First-principles data

Ca2CrO4 in I4/mmm, magnetic moments reversed on every other (110) plane
functional: HSE06
net magnetization: 0.00 Bohr magnetons per atom

Ni5Cu7 in P3m1, -2.4% biaxial strain in the (0001) plane
functional: vdW-DF2
net magnetization: 0.11 Bohr magnetons per atom

CePt in Cmcm, uniaxial strain ∥ [100]: +2.4%
functional: PBEsol
net magnetization: 0.21 Bohr magnetons per atom

NbCo4Mo5 in P4/mmm
functional: r2SCAN
net magnetization: 0.89 Bohr magnetons per atom

InCuFe2S4 in I-42m, lattice parameters set to InCuFe2Se4 values
functional: OFR2
net magnetization: 0.00 Bohr magnetons per atom

Mg2MoInO6 in R3, (0001) plane strained biaxially by -1%
functional: HSE06
net magnetization: 0.10 Bohr magnetons per atom

CsRb2Co3F9 in C2
functional: PBE+U
net magnetization: 0.60 Bohr magnetons per atom

IrNi2AgO6 in R3
functional: PBEsol
net magnetization: 0.10 Bohr magnetons per atom